NaInSn in P63mc, hexagonal / r2SCAN meta-GGA / net moment 0.00 μB per atom
BiCuSe2 in Pnma, orthorhombic, temperature: 300 / derived from AMSET without the carriers' screening of phonons (r²SCAN's bands fitted to HSE06's, with spin-orbit coupling), and from the phonons' Boltzmann equation (r²SCAN+rVV10) / peak figure of merit with electrons at 600 K for the lattice scaled from 300 K 1.04
Zr3RuOs2 in P-3m1, trigonal / r2SCAN meta-GGA / energy of formation -0.66 eV per atom
K2LiCoH6 in P-3m1 / r²SCAN+rVV10 / bulk modulus 21 GPa
Ca4CoHf5Ti5TaO28 in P1, triclinic / r²SCAN+rVV10 / density 6.51 g/cm³ / energy above competing phases 21 meV/atom / cohesive energy 7.10 eV/atom
Hg4As3P5 in P1 / r²SCAN+rVV10 / lattice thermal conductivity in its best direction at 300 K by the Boltzmann equation in r2SCAN 2.03 W/(m K)
CaCo2Sb2O8 in Cmce, orthorhombic / r²SCAN+U / energy of formation -1.70 eV per atom
Zr3B3N in R-3m, (0001) surface / r2SCAN meta-GGA / surface energy 2.32 J/m²